Calculated properties

Q: What does harmonic transition-state theory on optB88-vdW//rev-vdW-DF2 give for Rh(CH₂CHCH₂)₃(ads) → Rh(CH₂CHCH₂)₂(CH₂CHCH)(ads) + H(ads) on Rh(111) at a H precoverage of 5.1 nm⁻² (in-plane cell area 1.57 nm²) (remark: the same calculation in rev-vdW-DF2 missed its lab check on clean surfaces' barriers; any barrier to entering the layer is left out; may be too fast, as any rise to the separated fragments isn't counted)?
A: The log10 of the reaction probability per collision from the gas (300 °C, if the layer doesn't block it) is 0.0.

Task: estimate the harmonic transition-state theory on rev-vdW-DF2 result for BH₂F(a) → BHF(a) + H(a) on the Ru(0001) facet (remark: this method missed its lab check on barriers; a reactant or product has no intact minimum).
Answer: log10 of the reaction probability per collision from the gas (300 °C) 0.0

Q: What does harmonic transition-state theory on rev-vdW-DF2 give for cleavage of CO₂* into CO* and O* on Mo(110) with 7.1 CO per nm² preadsorbed (in-plane cell area 1.12 nm²) (remark: this method missed its lab check on clean surfaces' barriers; any barrier to entering the layer is left out; no saddle, as the path falls straight to the products)?
A: The log10 of the reaction probability per collision from the gas (300 °C, if the layer doesn't block it) is 0.0.

Task: estimate the harmonic transition-state theory on rev-vdW-DF2 result for BH₃(ads) → BH₂(ads) + H(ads) on Ir(111) at a F precoverage of 7.8 nm⁻² (in-plane cell area 1.03 nm²) (remark: this method missed its lab check on clean surfaces' barriers; any barrier to entering the layer is left out; no saddle was found on the path).
Answer: log10 of the reaction probability per collision from the gas (300 °C, if the layer doesn't block it) 0.0